At the PBEsol+DMFT level, CoCu₂Al₂ (I4/mmm, tetragonal) shows a calculated energy band gap of 0.0 eV.

According to HSE06, the (110) surface of LaSc5Zn4 (P4/mmm) (7.0 Å film) has a D(E) averaged from about 0.2 eV below to about 0.2 eV above E_F of 0.880 states/eV per atom.

According to r2SCAN, a Pb-for-Sb substitution in RbLi₂SbBr₆ (R-3, rhombohedral) (1 of 4 replaced) has a substitutional energy of 0.0 eV.

At the PET-MAD-S 1.6 (machine-learned potential) level, ordered Ba₀.₂₅Sr₀.₇₅AuSn (C2/m, monoclinic) (remark: doubtful: it relaxed to a cell whose proportions differ from the given one's by over 8%) shows a Voigt–Reuss–Hill shear modulus of 22.97 GPa, an E_Hill of 59.02 GPa, a highest zone-center phonon frequency of the computed cell of 160.6 cm^-1, an excess enthalpy over a mechanical mixture of P63/mmc BaAuSn and P63/mmc SrAuSn of 3.922 meV/atom, a Poisson's ratio (Voigt–Reuss–Hill average) of 0.285 and a longitudinal wave velocity of the polycrystalline aggregate of 3.124 km s⁻¹.

According to r²SCAN+rVV10, a neutral Sb monovacancy in Ca₂MnSbO₆ (C2/m, monoclinic) (40-atom host supercell, chemical potentials taken from the elemental phases) (remark: not the ground state) has an energy of formation of 5.8 eV.

At the r2SCAN level, a (100) film of FePt8 (about 8 Å thick ({110} on the underlying cubic axes), with Ag for the outermost Pt) shows a D(E) averaged from about 0.2 eV below to about 0.2 eV above E_F of 0.544 states/eV per atom, a spin polarisation in the vicinity of the Fermi level of -17.03 % and a largest on-site spin moment of 3.459 μ_B.

According to HSE06, TaTi9Rh6 (P4/mmm) (middle pair) (remark: doubtful: it includes the strain energy of another functional's geometry) has an E_int of the pair (< 0 for attraction) of 0.074 eV.

According to HSE06@PBE, wurtzite MgSe has a calculated maximum gap around the Fermi energy of 3.641 eV and a calculated E_gap (HOMO-LUMO) of 3.641 eV. Measurements on MgSe (zincblende, F-43m) find a band gap of 4.0 eV.

At the HSE06 level, a Ni-for-Pb substitution in galena (PbS) (1 of 16 replaced) shows a substitutional energy of 0.5 eV.

At the PBEsol level, Ni4Zn (I4/m) shows a magnetic moment of 0.3 μB per atom.

At the PET-OMat-S (machine-learned potential) level, a neutral Ge monovacancy (site 2 of 5) in ordered Sn₀.₃₇₅Ge₀.₆₂₅ (Cm, monoclinic) (in the germanium-rich limit, using a cell of 32 atoms) shows an energy of formation of 1.5 eV.

According to r2SCAN, Cd2ZnS2Se (P1) has a lattice parameter a of 4.076 Å, a b of 7.124 Å and a lattice parameter c of 10.88 Å.

At the r²SCAN+rVV10 level, the (110) surface of MoRh5Ga4 (P4/mmm) (8.1 Å film) shows a specific surface energy of 2.0 J m-2.

According to PBEsol, Fe₅Si(10-10) surface (P-3m1, trigonal) (10.2 Å thick) has a specific surface energy of 3.0 J m-2.

At the HSE06 level, a Mn-for-Pd substitution in Pd₂In₃ (P-3m1, trigonal) (1 of 12 replaced) shows a substitutional energy of 1.7 eV.

At the PBEsol level, Al₂SiO₅ (Cmcm, orthorhombic) shows a directionally averaged hole effective mass (harmonic mean) of 2.132 m_0.

At the PBEsol level, ordered Cs₁.₅Rb₀.₅TeCl₄Br₂ (P-4m2, tetragonal) shows a directionally averaged hole effective mass (harmonic mean) of 1.406 m_0, a Voigt–Reuss–Hill shear modulus of 6.19 GPa, an E_Hill of 15.68 GPa, a highest zone-center phonon frequency of the computed cell of 267.3 cm^-1, an excess enthalpy over a mechanical mixture of I4/mmm Cs₂TeCl₄Br₂ and I4/mmm Rb₂TeCl₄Br₂ of 0.522 meV/atom and a Poisson's ratio (Voigt–Reuss–Hill average) of 0.267.

According to WC, ordered In₀.₅Ga₀.₅AlS₃ (R3, rhombohedral) (remark: doubtful: it includes the strain energy of another functional's geometry) has a formation enthalpy of -0.8 eV per atom.

According to HSE06+D3, Bi3SbP4S4 (P1) has an average distance between Bi and its 2 nearest neighbours of 2.624 Å.

According to HSEsol, Cs₂AgAuCl₂Br₄(100) surface (I4/mmm, tetragonal) (7.5 Å thick) has an ionisation energy of 7.1 eV.

At the SevenNet-0 (machine-learned potential) level, Sc₃CoIn₃Ge₂(10-10) surface (P-62m, hexagonal) (18.2 Å thick) shows a specific surface energy of 0.8 J m-2.

At the HISS level, CrMnSe₄ (P2/m, monoclinic) shows a magnetic moment of 0.9 μB per atom.

According to HISS, the (010) surface of Mg2ZnO3 (Ama2) (11.9 Å film) has an E_vac − E_CBM of 2.7 eV.

At the PET-MAD-S 1.6 (machine-learned potential) level, Cd2Zn2Hg2S3Se3 (Cm) shows a bulk modulus B_0 of 56 GPa.